According to PBEsol+SOC, CrAgSrTe3 (P2_1/m) has a maximum local spin moment of 3.160 μB and a largest single-atom μ_orb (magnitude) of 0.024 μB. At the r2SCAN level, NiCu5V2 (P-4m2) shows a cell volume per atom of 11.8 Å3/atom. According to PBEsol+DMFT, Mg substituting for Ge in FeGe2 (I4/mcm) (1 in 16) has a largest paramagnetic-state d-shell local moment at long times of 0.887 μB and a largest instantaneous d-shell moment m_inst of 1.866 μB. According to vdW-DF-C09, a neutral Ti vacancy (site 1 of 2) in TiNbN2 (P2/m) (24-atom cell) has a density of electronic states g(E) within roughly 0.4 eV on either side of the Fermi level of 0.412 states/eV per atom. At the HSE06 level, the (110) facet of Pd2Sc3Mg (P4/mmm) (11.9-Å-thick slab) (remark: doubtful: it includes the strain energy of another functional's geometry) shows a surface formation energy of 1.25 J/m^2. At the LC-ωPBE level, HgCd5S4Te2 (P1) shows a calculated max. energy gap near EF of 5.627 eV and a calculated highest occupied to lowest unoccupied eigenvalue gap of 5.627 eV. At the GW (G₀W₀@PBEsol) level, ZrHfGe2O8 (Pm) shows a calculated max. energy gap near EF of 3.943 eV and a calculated highest occupied to lowest unoccupied eigenvalue gap of 3.943 eV. According to r2SCAN, the (010) facet of Ti4CN3 (P2/c) (12.0-Å-thick slab) has a density of electronic states g(E) within roughly 0.2 eV on either side of the Fermi level of 0.385 states/eV per atom.